Simulation summary

According to PBE+U, MnGaAl3O7 [Cmme] has a volume of 12.4 Å3/atom.
According to GGA-PBEsol, HgCd2S2Se [No. 156] (-1.6% (0001) biaxial strain) has a lattice constant a of 4.125 Å, a unit-cell edge length c of 10.42 Å, a mass per unit volume of 6.150 g/cm3, an avg. NN distance rNN of 2.531 Å, a distance from sulfur to the closest atom in its first coordination shell of 2.504 Å and a largest S–ligand distance in the first coordination shell of 2.545 Å.